{"formula": "barium zinc nickel oxide (Ba₂ZnNiO₅)", "sg": "Pmc2₁", "xc": "r2SCAN+U", "mass that the first step gives off as O2 [%]": 3.3}
{"formula": "Ba₂SrLa₂Cu₂Ti₃O₁₅", "sg": "Pma2", "xc": "r2SCAN+U", "mass that the first step gives off as O2 [%]": 1.4}
{"formula": "YCu3V4O12", "sg": "Im-3", "xc": "r2SCAN", "mass that the first step gives off as O2 [%]": 3.6}
{"formula": "barium nickel niobium oxide (Ba₂NiNbO₆)", "sg": "R3m", "xc": "r2SCAN+U", "mass that the first step gives off as O2 [%]": 1.5}
{"formula": "potassium iridium oxide (K₂₄Ir₈O₃₃)", "sg": "Fmm2", "xc": "r2SCAN", "mass that the first step gives off as O2 [%]": 0.5}